Calculated properties

r²SCAN+rVV10 run on SiMe3(OEt) adsorbed on amorphous SiO2 with 4.1 F per nm², coverage 0.69 per nm², intact (remark: one small patch, and a learned potential made the glass; the surface is metastable, as it has a lower form) finished: net Bader charge on the adsorbate = 0.04 e, vacuum level shift on adsorption = -0.22 eV
ωB97X-D3(BJ) run on gaseous Hmmp, name: 1-methoxy-2-methyl-2-propanol finished: zero-point energy = 4.635 eV
PBEsol ΔSCF on r²SCAN+rVV10 geometries run on gaseous 1-isopropylcyclopentadiene (iPrCpH), C atom (bonded to 3 H and C; one of 2 alike), isolated molecule finished: core-level C 1s binding energy (from the vacuum level, calibrated to one measured line) = 290.37 eV, core-level C 1s binding-energy shift (relative to C bonded to 4 H in gaseous CH4) = -0.47 eV
RPBE ΔSCF on r²SCAN+rVV10 geometries run on clean RuAl(110) slab, surface Al atom (bonded to 6 Ru and 4 Al, and to Cl of the adsorbate; level with the adsorbate-free surface's top heavy atom; one of 2 alike) beside reacted SnCl4 (split into Cl2Sn (on Ru) and 2 × Cl (on Al and Ru)), surface coverage 1.00 nm⁻² (remark: its lab check passed, but had no case like this; other products may be lower) finished: core-level Al 2p3/2 binding-energy shift (relative to the substrate's own line) = 0.68 eV
ωB97M-V//ωB97X-D3(BJ) run on the gas-phase reaction Si(OCH3)3(CH2CH2CH3) + SiF(OH)(OSiH3)2 → Si(OCH3)2(CH2CH2CH3)(OSiF(OSiH3)2) + CH3OH, second reactant: a molecular model of a silanol beside a fluoride; surface modeled: silica (remark: not checked against measurements) finished: reaction enthalpy at 298 K = -38.0 kJ/mol, Gibbs energy of reaction at 100 °C and 1 bar = -17.1 kJ/mol, Gibbs energy of reaction at 200 °C and 1 bar = -11.9 kJ/mol, Gibbs energy of reaction at 300 °C and 1 bar = -6.8 kJ/mol, Gibbs energy of reaction at 400 °C and 1 bar = -1.7 kJ/mol
PBEsol on r²SCAN geometries run on Rh at an W site in a-Ta40W35Si25, unweighted average over sites (remark: not checked against measurements; a learned potential made the glass; only 2 sites gave a value) finished: substitution energy (against bulk Rh and bulk W) = -1.12 eV
RPBE run on Al3 cluster on Ag(111), lowest-energy structure found, unreacted with the surface (remark: the same calculation in r2SCAN+rVV10 missed its lab check) finished: binding energy per atom against isolated adatoms (positive if bound) = 0.48 eV, energy to detach one atom as an isolated adatom = 0.80 eV, energy per atom relative to the bulk metal = 0.65 eV, binding energy per atom against free atoms (positive if bound) = 2.51 eV
r2SCAN run on Ge-I, zirconium at a substitutional site finished: Bader charge of the Zr atom (defect charge 0) = 1.48 e
rev-vdW-DF2 run on CH2CHCH adsorbed on Si-terminated CoSi2(111) with 16.1 × 10¹⁴ atoms/cm² of predeposited Si, supercell area of 1.12 nm² (remark: this method missed its lab check on clean surfaces) finished: formation energy (against CH4(g) and H2(g)) = 2.59 eV, change in adsorption energy from the clean surface (positive if weaker) = -0.16 eV
PBEsol on HSE06 geometries run on beta-Si3N4, substitutional tantalum impurity at the silicon site, charge 0, spin 1/2, about Cs symmetry, nucleus: Si with 4 N at 1.70 to 1.73 Å, 3.2 Å from the atom with the most spin (remark: the isotropic part lacks core polarization) finished: isotropic ²⁹Si hyperfine coupling a = -29.7 MHz, axial ²⁹Si hyperfine coupling b (A∥ = a + 2b) = -2.03 MHz
PW6B95-D3(BJ)//ωB97X-D3(BJ) run on the gas-phase oxidative addition Ru(dmbd)(CO)2 + H2O → RuH(dmbd)(OH)(CO)2, dmbd: 2,3-dimethylbutadiene (remark: the same calculation in ωB97M-V missed its lab check on transition metals' reaction enthalpies; a species has a lower, rearranged form) finished: reaction enthalpy at 298 K = 14.4 kJ/mol
TASK run on O vacancy near the SiO2/4H-SiC interface on the polar basal-plane faces, 4H-SiC(000-1)/a-SiO2, C face, interface 2, 1.7 Å into a-SiO2, site coordinated by 2 Si (remark: one site in one model; a metastable level in HSE06; the same calculation in HSE06 missed its lab check) finished: transition level above valence band of 4H-SiC (+2/+1) = 0.50 eV, transition level above valence band of 4H-SiC (+1/0) = 0.31 eV
HSE06 (relaxed in HSE06) run on interstitial hydrogen in amorphous indium zinc oxide (In:Zn = 1:3), N = 153 atoms, sample 6, EF − E_CBM = 0, with respect to ½H2 (remark: a learned potential made the glass; the activation energy is too high, to judge by measurements) finished: lowest formation energy plus long-range migration barrier (charge +1) = 0.09 eV
r2SCAN run on alpha-Al2O3 in R-3c, interstitial C, charge 0, C1 symmetry, local vibrational mode: the 2nd highest of 2, an asymmetric Al-C-Al stretch (remark: its lab check passed, but had no case like this) finished: harmonic wavenumber = 967 cm-1, harmonic wavenumber (¹³C in place of ¹²C at the defect's C) = 941 cm-1
harmonic transition-state theory on r²SCAN+rVV10//rev-vdW-DF2 run on CH2NH(ads) → CH2(ads) + NH(ads) on mixed-terminated (N/Ti) TiN(100) (remark: the same calculation in rev-vdW-DF2 missed its lab check on barriers; the barrier may be too low, as DFT didn't follow the whole path) finished: log10 of the forward rate constant in s⁻¹ (200 °C) = -2.3, log10 of the forward rate constant in s⁻¹ (300 °C) = 0.4, log10 of the forward rate constant in s⁻¹ (400 °C) = 2.3, log10 of the backward rate constant in s⁻¹ (300 °C, per site at unit coverages) = 8.2, log10 of the reaction probability per collision from the gas (300 °C) = -6.5
r²SCAN ΔSCF run on amorphous InGaZnO4 with a low mass density of 4.75 g cm⁻³, In atom (with a share of the trapped electrons; neighbours O at 2.13, 2.13 and 2.22 Å; nearest metal Zn at 2.64 Å; 1.95 Å from the defect) at an O vacancy holding one H (charge -1; as H on metal; the missing O was bonded to 1 In, 1 Ga and 1 Zn; nearest metals In at 2.0 Å, Zn at 2.0 Å, Ga at 2.0 Å, Ga at 3.0 Å and Zn at 3.7 Å) (remark: not checked against measurements; a learned potential made the glass; it may ionize in a larger cell; metals trap two of the electrons, and in HSE06 such forms are almost never as stable as charge +1; without the cell's charged background, about 0.2 eV higher per unit of positive charge) finished: core-level In 3d binding-energy shift (relative to its element's mean in the defect-free film) = -1.16 eV